When the point defect Bi_Se in a sheet of Mo₂SSeTe₂ (1 out of 6) is calculated with DFT-LDA (remark: doubtful), the net μ_spin per cell is 0.466 μB and the largest local magnetic moment (spin contribution) is 0.097 μB.

We ran r²SCAN on the neutral point defect Ir_Na in H₆IrNaRa (space group F-43m, no. 216) (periodic cell with 36 atoms) and found that its net μ_spin per cell is 2 μB and its largest local magnetic moment (spin contribution) is 1.760 μB.

We ran TM on Lu substituting for Pt in half-Heusler TiPtGe (space group F-43m) (1 in 8) and found that its net μ_spin per cell is 3 μB and its largest local magnetic moment (spin contribution) is 1.080 μB.

We ran r²SCAN on a neutral O vacancy (1-fold site) in KPuCO5 (space group P63/mmc) (48-atom cell) and found that its net μ_spin per cell is 20 μB and its largest local magnetic moment (spin contribution) is 4.885 μB.

When the point defect Cd_In in ordered In₀.₂₅Al₀.₇₅P (space group R3m, no. 160) (1 out of 4) is calculated with TPSS (remark: doubtful: the moment doesn't fit the electron count, so bands are partly filled on this k-mesh), the net μ_spin per cell is 0.556 μB and the largest local magnetic moment (spin contribution) is 0.074 μB.

When the point defect Rh_Ti in anatase titanium dioxide (1 out of 10) is calculated with PBEsol+U, the net μ_spin per cell is 1 μB and the largest local magnetic moment (spin contribution) is 0.586 μB.

When Sb substituting for Mg in SrMg2H6 (space group P4/mmm) (1 in 8) is calculated with PBEsol+D3, the net μ_spin per cell is 1 μB and the largest local magnetic moment (spin contribution) is 0.357 μB.

When the neutral point defect Va_P (next to 1 Ga and 3 In) in Ga₄In₂P₃Sb₃ (space group P3m1, no. 156) (periodic cell with 48 atoms) is calculated with GGA-PBEsol (remark: doubtful), the net μ_spin per cell is 0.331 μB and the largest local magnetic moment (spin contribution) is 0.037 μB.

When the point defect As_Se in Li₃SSe₃Ta (space group R3m, no. 160) (1 out of 12) is calculated with r²SCAN, the net μ_spin per cell is 1 μB and the largest local magnetic moment (spin contribution) is 0.376 μB.

We ran HISS on the neutral vanadium self-interstitial in S₈Sn₂TiV (space group C2/m, no. 12) (periodic cell with 24 atoms) and found that its net μ_spin per cell is 7 μB and its largest local magnetic moment (spin contribution) is 2.610 μB.

When a neutral Co-on-Ni antisite (site 2 of 3) in CoPt3Ni2 (space group C2/m) (36-atom cell) is calculated with r²SCAN, the net μ_spin per cell is 31.84 μB and the largest local magnetic moment (spin contribution) is 2.224 μB.

When the neutral point defect Va_As in AgAsGeO₅ (space group C2/c, no. 15) (periodic cell with 32 atoms) is calculated with TM (remark: doubtful: the moment doesn't fit the electron count, so bands are partly filled on this k-mesh), the net μ_spin per cell is 1.988 μB and the largest local magnetic moment (spin contribution) is 0.409 μB.

We ran r²SCAN on the point defect Ag_Sr in O₆RhScSr₃ (space group R-3c, no. 167) (1 out of 12) and found that its net μ_spin per cell is 1 μB and its largest local magnetic moment (spin contribution) is 0.146 μB.

We ran r²SCAN on the point defect Zn_Pb in pyrite-type lead dioxide (space group Pa-3, no. 205) (x_Zn = 25%) and found that its net μ_spin per cell is 2.016 μB and its largest local magnetic moment (spin contribution) is 0.343 μB.

When the point defect Hg_Na in sodium hexafluorostannate (space group P-31m, no. 162) (1 out of 6) is calculated with r²SCAN, the net μ_spin per cell is 1 μB and the largest local magnetic moment (spin contribution) is 0.357 μB.

When the point defect Ba_Ca in CaNi₂O₈P₂ (space group R-3, no. 148) (1 out of 4) is calculated with GGA-PBEsol, the net μ_spin per cell is 0.000 μB and the largest local magnetic moment (spin contribution) is 1.569 μB.

When the point defect Re_Si in akimotoite (magnesium metasilicate) (space group R-3, no. 148) (1 out of 8) is calculated with HLE16, the net μ_spin per cell is 2.999 μB and the largest local magnetic moment (spin contribution) is 2.462 μB.

We ran TM on the point defect Ir_Ti in titanium trisulfide (space group P2₁/m, no. 11) (1 out of 8) and found that its net μ_spin per cell is 0.999 μB and its largest local magnetic moment (spin contribution) is 0.282 μB.

We ran GGA-PBEsol on the point defect Al_Sn in half-Heusler CoSnTa (1 out of 8) (remark: doubtful) and found that its net μ_spin per cell is 0.234 μB and its largest local magnetic moment (spin contribution) is 0.022 μB.

We ran SOGGA on the neutral point defect Va_Ti (site 2 of 3) in rubidium hexatitanate (space group C2/m, no. 12) (periodic cell with 42 atoms) and found that its net μ_spin per cell is 4.001 μB and its largest local magnetic moment (spin contribution) is 1.161 μB.

We ran r²SCAN on F substituting for O (site 1 of 2) in NaLa2TaO6 (space group R3) (1 in 24) and found that its net μ_spin per cell is 1 μB and its largest local magnetic moment (spin contribution) is 0.458 μB.

When the point defect Ag_Ca in AsCa₂Cs₂P (space group P4mm, no. 99) (1 out of 8) is calculated with optB88-vdW, the net μ_spin per cell is 0.945 μB and the largest local magnetic moment (spin contribution) is 0.071 μB.

We ran HISS on the point defect Rh_Co in CoCuO₃ (space group R-3, no. 148) (1 out of 8) (remark: doubtful: the cells may be in different spin or electronic states, so their differences needn't come from the stated change) and found that its net μ_spin per cell is 16 μB.

When Hf substituting for W in WO3 (space group P4/nmm) (25% Hf) is calculated with WC (remark: doubtful: the run may have ended in a false, metastable or unconverged electronic or spin state), the net μ_spin per cell is 0.001 μB and the largest local magnetic moment (spin contribution) is 0.000 μB.

When the neutral point defect Va_N in CCrHfN (space group Cm, no. 8) (periodic cell with 32 atoms) is calculated with r²SCAN (remark: doubtful: the moment doesn't fit the electron count, so bands are partly filled on this k-mesh), the net μ_spin per cell is 0.749 μB and the largest local magnetic moment (spin contribution) is 2.426 μB.

When the point defect Re_Si in tetragonal silicon disulfide (1 out of 8) is calculated with WC, the net μ_spin per cell is 1 μB and the largest local magnetic moment (spin contribution) is 0.540 μB.

We ran DFT-LDA on the neutral point defect Va_As (site 5 of 7) in Al₄As₇In₄P (space group R3m, no. 160) (periodic cell with 48 atoms) (remark: doubtful) and found that its net μ_spin per cell is 0.398 μB and its largest local magnetic moment (spin contribution) is 0.077 μB.

When the point defect In_Si (site 5 of 7) in 21R-silicon carbide (x_In = 14.3%) is calculated with DFT-LDA (remark: doubtful), the net μ_spin per cell is 0.210 μB and the largest local magnetic moment (spin contribution) is 0.099 μB.

We ran r²SCAN+rVV10 on the neutral point defect Moᵢ in Mo₂STe₇W₂ (space group P1, no. 1) (periodic cell with 24 atoms) (remark: doubtful: the moment doesn't fit the electron count, so bands are partly filled on this k-mesh) and found that its net μ_spin per cell is 0.889 μB and its largest local magnetic moment (spin contribution) is 0.596 μB.

We ran r²SCAN on a neutral H interstitial in Ba2NH (space group R3m) (28-atom cell) (remark: doubtful) and found that its net μ_spin per cell is 0.012 μB and its largest local magnetic moment (spin contribution) is 0.000 μB.

We ran GGA-PBEsol on the neutral point defect Va_K in FeGeK₂Te₄ (space group I-42m, no. 121) (periodic cell with 32 atoms) (remark: doubtful: the moment doesn't fit the electron count, so bands are partly filled on this k-mesh) and found that its net μ_spin per cell is 16.03 μB and its largest local magnetic moment (spin contribution) is 3.233 μB.

When the point defect W_Ga in WZ gallium arsenide (1 out of 24) is calculated with EV93, the net μ_spin per cell is 1.003 μB and the largest local magnetic moment (spin contribution) is 0.713 μB.